DFT results

formula & space group & case & method & remark & result \\
\hline
Al2MoTi & Imm2 & - & PET-OMat-S (machine-learned potential) & without LO-TO splitting & highest-frequency Γ mode without LO–TO splitting 356 cm^-1 \\
PtHf3 & Pm-3n & - & DFT (PBEsol) & - & cell volume per atom 18.9 Å^3/atom \\
V2MnBr6 & C2/m & sheet, 2 layers & hybrid DFT (HSE06) & not the ground state & average electron effective mass 0.92 m₀ \\
TiPt2Zn2 & C2/m & (100) surface, 9.2 Å film & r2SCAN+SOC & doubtful: it includes the strain energy of another functional's geometry & surface energy σ 1.76 J m⁻² \\
Pd2BaSb2(100) surface & P4/nmm & film thickness 4.7 Å & DFT (PBEsol) & - & E_vac − EF 3.55 eV \\
NbRhAu & I4mm & (110) surface, 11.9 Å film & HISS & doubtful: it includes the strain energy of another functional's geometry & surface energy σ 1.75 J m⁻² \\
Heusler GaNi2Nb(110) surface & Fm-3m & film thickness 8.4 Å & DFT (PBEsol) & - & N(E) within ~0.2 eV of EF 0.770 states/eV per atom \\
Al3Ir(100) surface & P4_2/mnm & film thickness 9.8 Å & v2-sregTM & - & E_vac − EF 4.54 eV \\
CuPtZr4(100) surface & I422 & film thickness 6.6 Å & DFT (PBEsol) & - & N(E) within ~0.2 eV of EF 1.094 states/eV per atom \\
YGd3O6 & R-3 & N_O (site 2 of 2), dopant: N, 4.17% & DFT (r2SCAN) & - & total spin magnetic moment of the cell 85 Bohr magnetons; max. atomic spin moment ms 6.933 Bohr magnetons \\
ZnTlLiSe2(010) surface & C2/m & film thickness 4.1 Å & hybrid DFT (HSE06) & - & ionisation energy 5.50 eV \\
thiodithiazyl dichloride (N2S3Cl2) & P2_1 & freestanding sheet, 1-layer-thick film & HSE06+D3 & doubtful & ionisation energy 6.78 eV \\
AlNiHf(10-10) surface & P-62m & film thickness 17.7 Å & DFT (r2SCAN) & - & mean nearest-neighbour distance 2.528 Å; slab thickness d between the centres of the outermost atoms 16.41 Å; minimum interatomic distance 2.406 Å \\
ZrNb2N3 & P-6m2 & S substituting for N (site 1 of 3), 1 in 24 & hybrid DFT (HSE06) & - & substitution energy E_sub 3.00 eV \\
high-pressure clinoenstatite (MgSiO3) & C2/c & H substituting for O (4-fold site), 1 in 24 & DFT (PBEsol) & - & substitution energy E_sub 7.22 eV \\
SnGaPt2Ca(101) surface & P4/nmm & film thickness 7.9 Å & v2-sregTM & - & E_vac − EF 3.43 eV \\